crystal  system  method  remark  shift on doping of the fourth-lowest level into which the valence band edge splits (majority spin) [eV]  spectral weight of the fourth-lowest level into which the valence band edge splits (majority spin) [%]
Mn-doped Si3Ge (P-4m2, 2.08% of Si sites substituted, 7.5×10²⁰ cm⁻³)  ordered (non-random) alloy, ordered array of neutral dopants, site adjacent to 2 Si and 2 Ge atoms, undoped-host r2SCAN cell, site point group C2v, SOC off  TASK on r²SCAN geometries  not checked against measurements; another form is close in energy, and other methods may prefer it; its carriers are neither clearly free nor bound; the valence band edge is ill-defined  0.575  29